Simulation summary

1. HfTa₂O₆(10-10) surface in P-3m1, 12.6 Å thin film: DFT-r2SCAN (remark: doubtful: it includes the strain energy of another functional's geometry) surface energy 0.59 J/m2
2. WMo₂S₆ in Cm, atomically thin sheet, 1 layer thick: HSE06@PBE electron affinity 3.62 eV
3. hcp scandium in P6₃/mmc: DFT-PBEsol lattice constant a 3.277 Å, lattice constant c 5.082 Å, density 3.158 g/cm³, mean distance to the nearest neighbour 3.168 Å, mean distance from Sc to its 12 nearest neighbours 3.223 Å [lab value: a = 3.31, c = 5.25 Å (hcp (A3)), density 2.99 g/cm³ (hex)]
4. hexagonal YH3O3 in P63/m: SevenNet-0 (machine-learned potential) formation energy -1.99 eV/atom [lab value: formation enthalpy -1435 kJ/mol (298 K)]